Task: estimate the r²SCAN result for Sc2TeSe [R3m].
Answer: density ρ 5.43 g/cm³, formation energy with respect to competing phases 43 meV atom⁻¹, E_coh 4.78 eV/atom and density of states at the Fermi level 0.12 per eV per atom

Q: What does r2SCAN+U give for InTiIrO5 [Pmc2_1]?
A: The density ρ is 8.38 g/cm³ and the formation energy with respect to competing phases is 120 meV atom⁻¹.

Task: estimate the r2SCAN+U+rVV10 result for NiW2O7 [P-1].
Answer: density ρ 7.97 g/cm³ and formation energy with respect to competing phases 16 meV atom⁻¹

Task: estimate the GGA-PBEsol result for Sc5Pd2Sb [I4/mcm].
Answer: density ρ 5.69 g/cm³, formation energy with respect to competing phases 34 meV atom⁻¹ and density of states at the Fermi level 0.59 per eV per atom

Q: What does r2SCAN+U give for SnMo2O8 [C2/m] (spin-unpolarized)?
A: The density ρ is 4.18 g/cm³.

Task: estimate the r²SCAN result for MnNi6Be3Si2 [P4/nmm].
Answer: density ρ 6.79 g/cm³, formation energy with respect to competing phases 26 meV atom⁻¹, E_coh 4.80 eV/atom and density of states at the Fermi level 0.42 per eV per atom

Q: What does r²SCAN give for Ca2Fe4Si3As [Amm2]?
A: The density ρ is 4.72 g/cm³, the formation energy with respect to competing phases is 148 meV atom⁻¹, the E_coh is 4.39 eV/atom and the density of states at the Fermi level is 0.30 per eV per atom.

Task: estimate the r²SCAN result for LiBe4H5(BH4)4 [I4].
Answer: density ρ 0.57 g/cm³, formation energy with respect to competing phases 30 meV atom⁻¹ and E_coh 3.16 eV/atom

Task: estimate the r²SCAN result for YMo2N5 [P-1].
Answer: density ρ 6.32 g/cm³, formation energy with respect to competing phases 80 meV atom⁻¹, E_coh 5.70 eV/atom and density of states at the Fermi level 0.22 per eV per atom

Task: estimate the r²SCAN result for InGaO [P6_3/mmc].
Answer: density ρ 5.80 g/cm³, formation energy with respect to competing phases 172 meV atom⁻¹, E_coh 3.70 eV/atom and density of states at the Fermi level 0.19 per eV per atom

Q: What does r2SCAN+U give for Ni3NbO6 [P21/c]?
A: The density ρ is 5.78 g/cm³ and the formation energy with respect to competing phases is 69 meV atom⁻¹.

Q: What does r²SCAN give for TlYNbO2 [P-3m1]?
A: The density ρ is 7.28 g/cm³, the formation energy with respect to competing phases is 327 meV atom⁻¹, the E_coh is 5.72 eV/atom and the density of states at the Fermi level is 0.38 per eV per atom.

Task: estimate the r²SCAN result for ZnGa2SiO6 [P2_1/c].
Answer: density ρ 5.36 g/cm³, formation energy with respect to competing phases 80 meV atom⁻¹ and E_coh 5.12 eV/atom

Q: What does r2SCAN+U give for FeTcO3 [Cc]?
A: The density ρ is 6.17 g/cm³ and the formation energy with respect to competing phases is 38 meV atom⁻¹.

Q: What does r2SCAN+rVV10 give for Cu2SnPS4F [P2_1/c]?
A: The density ρ is 4.21 g/cm³, the formation energy with respect to competing phases is 47 meV atom⁻¹ and the E_coh is 3.86 eV/atom.

Q: What does r²SCAN give for Li6TiSi [P4/mbm]?
A: The density ρ is 1.25 g/cm³, the formation energy with respect to competing phases is 82 meV atom⁻¹, the E_coh is 2.49 eV/atom and the density of states at the Fermi level is 0.51 per eV per atom.